Calculated properties

crystal & symmetry & system & theory & remark & result \\
\hline
MnFePdNi & Pmmm & - & PET-OMat-S (machine-learned potential) & - & G$_{VRH}$ 56.84 GPa; Hill Young's modulus E$_{H}$ 140.9 GPa; Poisson's ratio (Voigt–Reuss–Hill average) 0.240; longitudinal acoustic velocity (polycrystalline average) 4.335 km/s; polycrystalline shear wave velocity 2.537 km/s; Debye temperature Θ$_{D}$ from the average sound velocity 356.4 K \\
ordered InTe$_{0.5}$S$_{0.5}$ & R-3m & - & DFT (LDA) & doubtful: it includes the strain energy of another functional's geometry & ΔE$_{f}$ -0.43 eV/atom \\
RuSi & P6$_{3}$/mmc & - & TPSS & - & N(E) within ~0.2 eV of E$_{F}$ 0.300 states/eV per atom; Fermi-surface average of v$_{F}$ 4.547 10⁵ m/s; energy per atom referenced to the P213 structure 768.3 meV/atom \\
rock-salt CsF & - & at 2 gigapascals & DFT (LDA) & - & average electron effective mass 1.01 mₑ \\
α-OSn & - & - & PBE+D3 & - & N(E) within ~0.4 eV of E$_{F}$ 0.047 states/eV per atom \\
InO$_{7}$ScZn$_{4}$ & P6$_{3}$/mmc & +1% equibiaxial strain in (0001) & DFT-r2SCAN & - & cell parameter a 3.382 Å; lattice constant c 32.96 Å; ρ 5.423 g/cc; ⟨d$_{NN}$⟩ 1.991 Å; d$_{min}$(Zn–first shell) 1.957 Å; longest center-to-vertex distance in the Zn coordination polyhedron 2.040 Å \\
hexagonal Si$_{3}$Ta$_{5}$ & P6$_{3}$/mcm & -1% equibiaxial strain in (0001) & PET-OMAD-S (machine-learned potential) & - & E(ε) − E(0) 4.522 meV/atom; mean in-plane stress σ$_{∥}$ (positive = tensile) -4.649 GPa \\
O$_{5}$RuW & I4mm & - & DFT-HSE06 & - & calculated electronic band gap 0.00 eV \\